r2SCAN+rVV10 gives GaTiSbO6 (space group #18) a net magnetization of 0.00 Bohr magnetons per atom.
HSE06 with spin-orbit coupling predicts that PbSnI3 (space group #164) has a difference between the direct and fundamental band gaps (HSE06+SOC) of 0.00 eV, a HSE06 band gap reduction due to spin-orbit coupling of 0.28 eV and a band gap calculated using HSE06 without spin–orbit coupling of 0.49 eV.
DFT (r2SCAN) gives the (112) surface of Ti3Mn4Al (space group P4/mmm) a WF of 4.35 eV.
DFT (r2SCAN) predicts that Sr3LaWN5 (space group #14) has an enthalpy of formation of -1.22 eV atom⁻¹.
r2SCAN+rVV10 gives Cu2Hg2SnO5 (space group #1) a largest atomic magnetic moment of 0.59 μB, a saturation magnetic polarisation Js of 0.00 T and an unsigned degree of spin polarisation at EF of 0.00 %.
DFT (r2SCAN) predicts that the TiNb4S8 (0001) surface (space group #194) has a surface energy per unit area of 0.80 J m⁻².
DFT (r2SCAN) predicts that Ti2Mn2CoSn (space group P-3m1) has a K0 of 107 GPa.
r2SCAN+rVV10 predicts that Ga2RuO7 (space group #2) has a computed bandgap of 0.50 eV.
DFT (r2SCAN) predicts that Ta12Mn12C5 (space group #44) has an average volume per atom of 13.7 Å^3/atom.
DFT (r2SCAN) gives BaCdPF (space group #186) a computed bandgap of 1.48 eV.
DFT (r2SCAN) gives ZnMnN2 (space group #1) an enthalpy of formation of -0.22 eV atom⁻¹.
r2SCAN+U predicts that NbV2O6 (space group Cc) has an enthalpy of formation of -2.68 eV atom⁻¹.